When Sb diffusion by exchange with a vacancy in divanadium nitride (V2N) (space group P-31m) (at a V lattice site with a paired V vacancy, rich limits bounded by the pure elements or by spontaneously forming vacancies, no competing compounds included) is calculated with optB86b-vdW on r2SCAN geometries (remark: the same calculation in r2SCAN missed its lab check; diffusion in real samples may be far faster), the activation energy of diffusion with equilibrium vacancies, V-rich is 4.86 eV and the activation energy of diffusion with equilibrium vacancies, N-rich is 3.22 eV.